Within r2SCAN+U+rVV10, RbLi2MoBr8 in P-1 is found to have a volume per atom of 29 Å3/atom. Within r2SCAN+rVV10, AmAgRaSe₃ in #63 is found to have a volume per atom of 28 Å3/atom.